r²SCAN+rVV10 run on RbTlCl2 [Fm-3m] finished: formation enthalpy = -1.74 eV atom⁻¹
r²SCAN+rVV10 run on Li2ZnI4 [I-4] finished: formation enthalpy = -1.06 eV atom⁻¹
r²SCAN+rVV10 run on BiCrS₃ [R3c] finished: formation enthalpy = -0.67 eV atom⁻¹
DFT (r2SCAN) run on LiPt2Ga [Fm-3m] finished: formation enthalpy = -0.76 eV atom⁻¹
optB86b-vdW run on LiPbSeBr [P4/nmm] finished: formation enthalpy = -1.02 eV atom⁻¹
r²SCAN+rVV10 run on CaGeAsBr₃ [P3m1] finished: formation enthalpy = -1.25 eV atom⁻¹
r²SCAN+rVV10 run on RbHgAs [P6₃/mmc] finished: formation enthalpy = -0.45 eV atom⁻¹
DFT (r2SCAN) run on Ba(N₃)I [P2₁/m] finished: formation enthalpy = -0.77 eV atom⁻¹
DFT (r2SCAN) run on TaCuGeSi [P4/nmm] finished: formation enthalpy = -0.27 eV atom⁻¹
DFT (r2SCAN) run on Ag₆ZnGa [Fm3̄m] finished: formation enthalpy = 0.01 eV atom⁻¹
DFT-PBEsol run on LaCoSn₂ [Cmcm] finished: formation enthalpy = -0.56 eV atom⁻¹
DFT (r2SCAN) run on Na₂Sn₂O₃ [I2₁3] finished: formation enthalpy = -1.52 eV atom⁻¹
DFT (r2SCAN) run on Ba₂BiVO₆ [Cmc2₁] finished: formation enthalpy = -2.64 eV atom⁻¹
r²SCAN+rVV10 run on LiTbTe₂ [I4₁/amd] finished: formation enthalpy = -1.51 eV atom⁻¹
DFT (r2SCAN) run on SrBiO₂I [Cmcm] finished: formation enthalpy = -2.02 eV atom⁻¹
r²SCAN+rVV10 run on InI₃ [R3̄] finished: formation enthalpy = -0.62 eV atom⁻¹ [observed: InI3 (P21/c): formation enthalpy -236 kJ/mol (298 K)]
DFT (r2SCAN) run on kesterite-type Cu₂ZnSiTe₄ finished: formation enthalpy = -0.23 eV atom⁻¹
DFT (r2SCAN) run on SrMgBiH [P3m1] finished: formation enthalpy = -0.69 eV atom⁻¹
optB86b-vdW run on TlF [Fm3̄m] finished: formation enthalpy = -1.75 eV atom⁻¹ [observed: formation enthalpy -326 kJ/mol (NaCl type)]
r²SCAN+rVV10 run on WTeBr4 [Cc] finished: formation enthalpy = -0.41 eV atom⁻¹
DFT (r2SCAN) run on Ca4AgSi4 [Immm] finished: formation enthalpy = -0.51 eV atom⁻¹
DFT (r2SCAN) run on KPdH2 [Cmcm] finished: formation enthalpy = -0.23 eV atom⁻¹
DFT (r2SCAN) run on CsNa₂HSe₂ [I4mm] finished: formation enthalpy = -1.03 eV atom⁻¹
DFT (r2SCAN) run on Ba2CaWO6 [Fm-3m] finished: formation enthalpy = -3.07 eV atom⁻¹